Computed values

gallium aluminum nitride (GaAlN2) [P3m1], ordering with P3m1 symmetry, 50% of pairs unlike / GGA-PBEsol / E − E(P3m1 order, 33% unlike pairs): 0.978 meV/atom
Ga2AlN3 [P63mc] / GGA-PBE (remark: doubtful: it includes the strain energy of another functional's geometry) / E − E(P3m1 order, 33% unlike pairs): -0.067 meV/atom
magnesium zinc oxide (MgZnO2) [P3m1], ordering with P3m1 symmetry, 50% of pairs unlike / vdW-DF-C09 (remark: doubtful: it includes the strain energy of another functional's geometry) / E − E(P3m1 order, 33% unlike pairs): -2.671 meV/atom